DFT results

r2SCAN gives UFe5Sn (Pnma) a mean Bader basin volume V_Bader of U of 20.7 Å^3, a mean Bader basin volume V_Bader of Fe of 13.3 Å^3 and a mean Bader basin volume V_Bader of Sn of 20.5 Å^3.
r2SCAN predicts that Sm2BiO2 (I4/mmm) has a Re εr at 633 nm wavelength of 1.2 and an imaginary part of the relative permittivity at 633 nm of 0.41.
r2SCAN+U shifted to the HSE06 gap predicts that Zn2Mn3O8 (C2/m) has a RI (long-wavelength limit) of 2.36, a high-frequency dielectric constant of 5.57, a 589 nm refractive index of 2.48, an optical birefringence (λ → ∞) of 0.150, an optical birefringence at 589 nm of 0.176 and an Abbe's number of 14.
r2SCAN predicts that Ca3Zn2P4 (C2/m, no. 12) has a shear elastic modulus of 41.3 GPa, a Young's modulus of 102 GPa, a Poisson's ratio (μ) of 0.24, a volumetric mass density of 3.41 g/cm³, a bulk modulus (K) of 65.2 GPa and a universal anisotropy factor AU of 0.34.